DFT results

1. HfO2 with the monoclinic P21/c structure and 12.5% cationic substitution by Ce, zero stress, one Hf28Ce4O64 special quasirandom structure (SQS): r2SCAN+rVV10 unit-cell angle β 99.0 °, cell volume divided by the number of cation sites 35.36 Å³
2. monoclinic (P21/c) HfO2, clamped to the polar phase's (001) plane at +1% biaxial strain, in its own lowest orientation: r2SCAN+rVV10 unit-cell angle β 99.1 °, cell volume divided by the number of cation sites 34.41 Å³, mean biaxial stress (tension positive) 3.8 GPa
3. HfO2:Al (monoclinic P21/c, Al = 6.25% of cations, compensating V_O = 1.56% of O sites, adjacent cation planes ⊥ polar-phase b filled sequentially with Al), Hf30Al2O63 supercell, zero stress: r2SCAN+rVV10 unit-cell angle β 99.3 °, cell volume divided by the number of cation sites 34.09 Å³
4. monoclinic (P21/c) Hf0.5Zr0.5O2 with Gd on 12.5% and Si on 6.25% of cation sites and compensating vacancies on 3.12% of O sites, zero stress, one Hf13Zr13Gd4Si2O62 special quasirandom structure (SQS): r2SCAN+rVV10 unit-cell angle β 100.2 °, cell volume divided by the number of cation sites 35.38 Å³
5. monoclinic (P21/c) Hf0.5Zr0.5O2 with Y on 12.5% and Ce on 6.25% of cation sites and compensating vacancies on 3.12% of O sites, zero stress, one Hf13Zr13Y4Ce2O62 special quasirandom structure (SQS): r2SCAN+rVV10 (remark: the monoclinic phase is strongly distorted) unit-cell angle β 98.1 °, cell volume divided by the number of cation sites 35.72 Å³
6. Hf0.5Zr0.5O2 with the monoclinic P21/c structure and dual cation substitution by Ca (6.25%) and W (6.25%), zero stress, one Hf14Zr14Ca2W2O64 special quasirandom structure (SQS): r2SCAN+rVV10 unit-cell angle β 99.1 °, cell volume divided by the number of cation sites 34.70 Å³
7. monoclinic (P21/c) Hf0.5Zr0.5O2 with Y on 6.25% and Sc on 6.25% of cation sites and compensating vacancies on 3.12% of O sites, zero stress, one Hf14Zr14Y2Sc2O62 special quasirandom structure (SQS): r2SCAN+rVV10 unit-cell angle β 99.5 °, cell volume divided by the number of cation sites 35.14 Å³
8. ZrO2 with the monoclinic P21/c structure and dual cation substitution by Sr (6.25%) and Mo (6.25%), zero stress, one Zr28Sr2Mo2O64 special quasirandom structure (SQS): r2SCAN+rVV10 unit-cell angle β 98.7 °, cell volume divided by the number of cation sites 35.36 Å³
9. ZrO2 with the monoclinic P21/c structure and dual cation substitution by Ba (6.25%) and Mo (6.25%), zero stress, one Zr28Ba2Mo2O64 special quasirandom structure (SQS): r2SCAN+rVV10 (remark: the monoclinic phase is strongly distorted) unit-cell angle β 97.2 °, cell volume divided by the number of cation sites 36.42 Å³
10. monoclinic (P21/c) HfO2 with Sm on 12.5% of the cation sites and compensating vacancies on 3.12% of the O sites, stress-free, one quasi-random Hf28Sm4O62 cell: r2SCAN+rVV10 unit-cell angle β 98.7 °, cell volume divided by the number of cation sites 35.26 Å³
11. monoclinic (P21/c) HfO2 with La on 6.25% of the cation sites and Ta on 6.25% of the cation sites, stress-free, one quasi-random Hf28La2Ta2O64 cell: r2SCAN+rVV10 unit-cell angle β 98.8 °, cell volume divided by the number of cation sites 34.86 Å³
12. HfO2 with the monoclinic P21/c structure and dual cation substitution by Y (3.12%) and Nb (3.12%), zero stress, one Hf30YNbO64 special quasirandom structure (SQS): r2SCAN+rVV10 unit-cell angle β 99.2 °, cell volume divided by the number of cation sites 34.33 Å³
13. monoclinic (P21/c) ZrO2 with La on 6.25% and Y on 6.25% of cation sites and compensating vacancies on 3.12% of O sites, zero stress, one Zr28La2Y2O62 special quasirandom structure (SQS): r2SCAN+rVV10 unit-cell angle β 97.6 °, cell volume divided by the number of cation sites 35.83 Å³
14. monoclinic ZrO2 (P21/c) with Y on 6.25% of its metal sites, 1.56% of its O sites vacant as charge compensation and an extra 1.56% vacant without it, zero stress, one Zr30Y2O62 special quasirandom structure (SQS): r2SCAN+rVV10 unit-cell angle β 99.1 °, cell volume divided by the number of cation sites 35.45 Å³
15. monoclinic (P21/c) Hf0.5Zr0.5O2 with Ti on 6.25% of the cation sites, clamped to the polar phase's (001) plane at +2% biaxial strain, in its own lowest orientation, one quasi-random Hf15Zr15Ti2O64 cell: r2SCAN+rVV10 unit-cell angle β 99.6 °, cell volume divided by the number of cation sites 34.52 Å³, mean biaxial stress (tension positive) -0.1 GPa
16. O-deficient, Bi-doped monoclinic HfO2 (P21/c), 12.5% of cation sites holding Bi and 3.12% of O sites empty for charge neutrality, zero stress, one Hf28Bi4O62 special quasirandom structure (SQS): r2SCAN+rVV10 unit-cell angle β 98.8 °, cell volume divided by the number of cation sites 35.68 Å³
17. monoclinic (P21/c) HfO2 with uncompensated vacancies on 1.56% of the O sites, clamped to the polar phase's (001) plane at +2% biaxial strain, in its own lowest orientation, Hf32O63 cell: r2SCAN+rVV10 unit-cell angle β 99.7 °, cell volume divided by the number of cation sites 34.39 Å³, mean biaxial stress (tension positive) -0.1 GPa
18. monoclinic (P21/c) HfO2 with Gd on 3.12% and Sc on 3.12% of cation sites and compensating vacancies on 1.56% of O sites, zero stress, one Hf30GdScO63 special quasirandom structure (SQS): r2SCAN+rVV10 unit-cell angle β 99.2 °, cell volume divided by the number of cation sites 34.45 Å³
19. monoclinic (P21/c) Hf0.5Zr0.5O2 with La on 12.5% and Si on 6.25% of cation sites and compensating vacancies on 3.12% of O sites, zero stress, one Hf13Zr13La4Si2O62 special quasirandom structure (SQS): r2SCAN+rVV10 unit-cell angle β 98.9 °, cell volume divided by the number of cation sites 35.93 Å³
20. monoclinic (P21/c) HfO2 with Ti on 37.5% of the cation sites, stress-free, one quasi-random Hf20Ti12O64 cell: r2SCAN+rVV10 unit-cell angle β 99.4 °, cell volume divided by the number of cation sites 32.40 Å³
21. ZrO2 with the monoclinic P21/c structure and dual cation substitution by Gd (6.25%) and Nb (6.25%), zero stress, one Zr28Gd2Nb2O64 special quasirandom structure (SQS): r2SCAN+rVV10 unit-cell angle β 99.0 °, cell volume divided by the number of cation sites 35.21 Å³
22. monoclinic (P21/c) ZrO2 with C on 6.25% of the cation sites, stress-free, one quasi-random Zr30C2O64 cell: r2SCAN+rVV10 unit-cell angle β 99.3 °, cell volume divided by the number of cation sites 35.17 Å³
23. ZrO2 with the monoclinic P21/c structure and 6.25% cationic substitution by Ce, in-plane lattice fixed to the polar phase's (001) plane at +2% biaxial strain, most stable orientation of this phase, one Zr30Ce2O64 special quasirandom structure: r2SCAN+rVV10 unit-cell angle β 99.4 °, cell volume divided by the number of cation sites 35.78 Å³, mean biaxial stress (tension positive) 0.1 GPa
24. monoclinic (P21/c) ZrO2 with La on 6.25% of the cation sites, Al on 6.25% of the cation sites and compensating vacancies on 3.12% of the O sites, stress-free, one quasi-random Zr28La2Al2O62 cell: r2SCAN+rVV10 unit-cell angle β 98.1 °, cell volume divided by the number of cation sites 35.08 Å³
25. monoclinic (P21/c) Hf0.5Zr0.5O2 with Gd on 3.12% and Ga on 3.12% of cation sites and compensating vacancies on 1.56% of O sites, zero stress, one Hf15Zr15GdGaO63 special quasirandom structure (SQS): r2SCAN+rVV10 unit-cell angle β 99.2 °, cell volume divided by the number of cation sites 34.76 Å³
26. O-deficient, Ca-doped monoclinic ZrO2 (P21/c), 6.25% of cation sites holding Ca and 3.12% of O sites empty for charge neutrality, zero stress, one Zr30Ca2O62 special quasirandom structure (SQS): r2SCAN+rVV10 unit-cell angle β 98.7 °, cell volume divided by the number of cation sites 35.42 Å³
27. HfO2 with the monoclinic P21/c structure and 6.25% cationic substitution by Sn, in-plane lattice fixed to the polar phase's (001) plane at +2% biaxial strain, most stable orientation of this phase, one Hf30Sn2O64 special quasirandom structure: r2SCAN+rVV10 unit-cell angle β 99.3 °, cell volume divided by the number of cation sites 34.45 Å³, mean biaxial stress (tension positive) -0.1 GPa
28. O-deficient, Pb-doped monoclinic HfO2 (P21/c), 9.38% of cation sites holding Pb and 4.69% of O sites empty for charge neutrality, zero stress, one Hf29Pb3O61 special quasirandom structure (SQS): r2SCAN+rVV10 unit-cell angle β 98.1 °, cell volume divided by the number of cation sites 34.47 Å³
29. O-deficient, Y-doped monoclinic HfO2 (P21/c), 6.25% of cation sites holding Y and 1.56% of O sites empty for charge neutrality, in-plane lattice fixed to the polar phase's (001) plane at -1% biaxial strain, most stable orientation of this phase, one Hf30Y2O63 special quasirandom structure: r2SCAN+rVV10 unit-cell angle β 98.3 °, cell volume divided by the number of cation sites 33.96 Å³, mean biaxial stress (tension positive) -5.3 GPa
30. monoclinic HfO2 of space group P21/c doped with Sc at a 3.12% cation-site fraction and H at a 1.56% anion-site fraction, zero stress, one Hf31ScO63H special quasirandom structure (SQS): r2SCAN+rVV10 unit-cell angle β 99.4 °, cell volume divided by the number of cation sites 34.23 Å³
31. Hf0.75Zr0.25O2 in the monoclinic P21/c phase, zero stress, one Hf24Zr8O64 special quasirandom structure (SQS): r2SCAN+rVV10 unit-cell angle β 99.2 °, cell volume divided by the number of cation sites 34.44 Å³
32. monoclinic (P21/c) HfO2 with uncompensated vacancies on 3.12% of the O sites, stress-free, Hf32O62 cell: r2SCAN+rVV10 unit-cell angle β 99.2 °, cell volume divided by the number of cation sites 34.13 Å³